According to HSE06 + spin-orbit coupling, conduction electrons in ZnInGaO4 (Cmcm) has a thermoelectric power at 300 K and a carrier density of 1e+18 cm⁻³ of -312 μV/K, a thermoelectric power at 300 K and a carrier density of 1e+19 cm⁻³ of -135 μV/K and a thermoelectric power at 300 K and a carrier density of 1e+20 cm⁻³ of -35 μV/K.
According to r2SCAN meta-GGA, Ti2ZnO (Cmcm) has a magnetic moment per atom of 0.00 μ_B/atom.
According to r2SCAN meta-GGA, InNbO4 (Pnc2) (T = 600 K) has a frequency at 50% cumulative lattice thermal conductivity of 71 cm-1 and a frequency at 90% cumulative lattice thermal conductivity of 210 cm-1.
According to r2SCAN + spin-orbit coupling, CaBi2O5 (Cmcm) (remark: The undoped crystal's own electrons and holes change the coefficient by 10 μV/K or more up to 10²¹ per cm³ at 300 K, up to 10²¹ at 600 K and up to 10²¹ at 900 K, and the second set's often at heavier doping and lower temperature too. Those values, of which some even have their sign reversed, hang on the overlap, and on giving electrons and holes the same relaxation time. r2SCAN can close a real gap. HSE06 gives these bands no gap) has a carrier concentration n = p in the undoped material at 300 K of 4.3e+21 cm^-3, a carrier concentration n = p in the undoped material at 600 K of 4.3e+21 cm^-3 and a carrier concentration n = p in the undoped material at 900 K of 4.3e+21 cm^-3.
According to HSE06 + spin-orbit coupling, conduction electrons in CaMg2Ga2N4 (Cm) has a thermoelectric power at 600 K and a carrier density of 1e+18 cm⁻³ of -396 μV/K, a thermoelectric power at 600 K and a carrier density of 1e+19 cm⁻³ of -206 μV/K and a thermoelectric power at 600 K and a carrier density of 1e+20 cm⁻³ of -68 μV/K.
According to r2SCAN+U, Cr(SeO3)F (P-1) has an rms vibrational amplitude of O in the a direction at 298 K of 0.105 angstrom, a square root of the b-axis mean-square displacement of O at 298 K of 0.089 angstrom, an rms vibrational amplitude of oxygen in the c direction at 298 K of 0.081 angstrom, an rms vibrational amplitude of F in the a direction at 298 K of 0.066 angstrom, a square root of the b-axis mean-square displacement of F at 298 K of 0.109 angstrom and an rms vibrational amplitude of fluorine in the c direction at 298 K of 0.119 angstrom.
According to r2SCAN meta-GGA, Na5P3O10 (C2/c) has a maximum polar LO phonon wavenumber of 1246 cm-1.
According to r2SCAN + spin-orbit coupling, AlB2-type HfB2 (P6/mmm) (remark: The undoped crystal's own electrons and holes change the coefficient by 10 μV/K or more up to 10²¹ per cm³ at 300 K, up to 10²¹ at 600 K and up to 10²¹ at 900 K, and the second set's often at heavier doping and lower temperature too. Those values, of which some even have their sign reversed, hang on the overlap, and on giving electrons and holes the same relaxation time. r2SCAN can close a real gap. HSE06 gives these bands no gap) has an electrical conductivity per relaxation time σ/τ of the undoped material at 300 K of 440 ×10¹⁸ per Ω m s, an electrical conductivity per relaxation time σ/τ of the undoped material at 600 K of 440 ×10¹⁸ per Ω m s and an electrical conductivity per relaxation time σ/τ of the undoped material at 900 K of 430 ×10¹⁸ per Ω m s.
According to r2SCAN+rVV10, W3MoTe6Se2 (P-6m2) (remark: without LO-TO splitting) has a maximum zone-center phonon frequency (no LO-TO splitting) of 295 cm-1.
At the r2SCAN meta-GGA level, Ba3AlHO4 (Pnma) shows an ion-clamped dielectric constant of 3.68, a lattice contribution to the static dielectric constant of 11.8, an index of refraction of 1.92, a double refraction of 0.026, a normal-incidence reflectance below the band gap of 0.099 and an electronic polarizability of 17.5 Å³ per formula unit.
At the r2SCAN meta-GGA level, STAS (Sr3Al3TaSi2O14) shows an ion-clamped dielectric constant of 3.04, a lattice contribution to the static dielectric constant of 7.81, an index of refraction of 1.74, a double refraction of 0.027, a normal-incidence reflectance below the band gap of 0.073 and an electronic polarizability of 28.4 Å³ per formula unit.
According to r2SCAN+rVV10, RbKCd2P2 (P-3m1) (at 300 K) has a wavenumber below which modes carry 50% of the heat in a polycrystal with 100 nm grains of 64 cm-1 and a wavenumber below which modes carry 90% of the heat in a polycrystal with 100 nm grains of 145 cm-1.
According to r2SCAN + spin-orbit coupling, BiTeSe3 (P2_1/m) (remark: The undoped crystal's own electrons and holes change the coefficient by 10 μV/K or more up to 10²¹ per cm³ at 300 K, up to 10²¹ at 600 K and up to 10²¹ at 900 K, and the second set's often at heavier doping and lower temperature too. Those values, of which some even have their sign reversed, hang on the overlap, and on giving electrons and holes the same relaxation time. r2SCAN can close a real gap. HSE06 gives these bands no gap) has a zero-doping Seebeck coefficient at 300 K in the third most conductive principal direction of -9 μV/K, a zero-doping Seebeck coefficient at 600 K in the third most conductive principal direction of -18 μV/K and a zero-doping Seebeck coefficient at 900 K in the third most conductive principal direction of -23 μV/K.
At the r2SCAN+U level, PbFeO(BO3) (Pnma) (at 600 K) shows a phonon thermal conductivity of 1.6 W/(m K), an isotope-pure lattice thermal conductivity (LTC) of 1.7 W/(m K), a lattice thermal conductivity κL for 100 nm grains of 1.4 W/(m K), a lattice contribution to the thermal diffusivity of 0.57 mm²/s, a ρc_v of 2.88 MJ/(m³ K) and an anharmonic phonon line width in % of frequency (heat-capacity-weighted average) of 5.8.
At the r2SCAN+rVV10 level, BaLa2S4 (Pnma) (T = 600 K) shows a frequency at 50% cumulative lattice thermal conductivity of 41 cm-1 and a frequency at 90% cumulative lattice thermal conductivity of 103 cm-1.
According to r2SCAN and r2SCAN+rVV10, LiTcO4·3H2O (P6_3mc) has an ion-clamped dielectric constant of 2.76, a lattice contribution to the static dielectric constant of 2.70, an index of refraction of 1.66, a double refraction of 0.069, a normal-incidence reflectance below the band gap of 0.062 and an electronic polarizability of 12.3 Å³ per formula unit.